Computed values

At the r2SCAN+rVV10 level, CeMgCl6 (C2/m) shows a mh* along [10−1] of 1.4 m_0, a mh* along [101] of 3.1 m_0 and a hole effective mass along b of 7.1 m_0.

According to DFT-r2SCAN, NaHg(SO4)F (C2/c) has a mh* (3° from c) of 1.6 m_0, a hole effective mass along b of 4.1 m_0 and a hole effective mass at 3° from the normal to the bc plane of 29 m_0.

At the r2SCAN+rVV10 level, C3H4Cl2CuN2S (P21/c) shows an effective mass of holes in the c direction of 9.7 m_0, a hole effective mass along b of 20 m_0 and a hole effective mass along a* of 40 m_0.

At the r2SCAN+rVV10 level, Sr2CeInS5 (Cmc21) shows a mh* (∥ a) of 19 m_0.

At the r2SCAN+rVV10 level, Ba2CdO2I2 (C2/m) shows a hole effective mass along a direction 13° from [10−1] of 2.5 m_0, a hole effective mass along b of 2.7 m_0 and a hole effective mass along a direction 13° from [101] of 4.7 m_0.

At the r2SCAN+rVV10 level, Ho2(CO3)(OH)4 (P21/c) shows an effective mass of holes at 8° to the a-axis of 4.2 m_0, a hole effective mass along b of 14 m_0 and a mh* (8° from c*) of 18 m_0.

According to DFT-r2SCAN, Na2ZrGe2O7 (P-1) has a hole effective mass along a direction 19° from [101] of 2.9 m_0, a hole effective mass along a direction 27° from [1−10] of 5.7 m_0 and a hole effective mass along a direction 18° from [110] of 25 m_0.

According to r2SCAN+rVV10, CsRb2Bi2Cl9 (P-3m1) has a hole effective mass mh* in the (001) plane of 2.8 m_0 and an effective mass of holes in the c direction of 0.57 m_0.

At the r2SCAN+rVV10 level, K5CuO2Se (P4/mmm) shows a hole effective mass mh* in the (001) plane of 3.6 m_0 and an effective mass of holes in the c direction of 19 m_0.

According to r2SCAN+rVV10, Ag3SbF8 (C222) has a mh* (∥ a) of 2.9 m_0 and an effective mass of holes in the c direction of 9.4 m_0.

According to r2SCAN+rVV10, C18H20O8P2Pb (C2) has a hole effective mass along b of 1.7 m_0 and an effective mass of holes in the c direction of 3.0 m_0.

At the DFT-r2SCAN level, Cs2ZnF4 (I4/mmm) shows a hole effective mass mh* in the (001) plane of 2.7 m_0.

At the DFT-r2SCAN level, orthorhombic LaS2 shows a mh* (∥ a) of 0.42 m_0, an effective mass of holes in the c direction of 0.77 m_0 and a hole effective mass along b of 11 m_0.

According to r2SCAN+U, MnSnRuO6 (P42nm) has a hole effective mass mh* in the (001) plane of 3.2 m_0 and an effective mass of holes in the c direction of 0.63 m_0.

At the r2SCAN+rVV10 level, Zr2TiS6 (C2/m) shows a mh* along [10−1] of 0.31 m_0, a hole effective mass along b of 2.6 m_0 and a hole effective mass along a direction 25° from [101] of 2.6 m_0.

At the r2SCAN+rVV10 level, MnMo2Se4S2 (Cc) shows a hole effective mass along a* of 0.79 m_0, an effective mass of holes in the c direction of 0.86 m_0 and a hole effective mass along b of 0.92 m_0.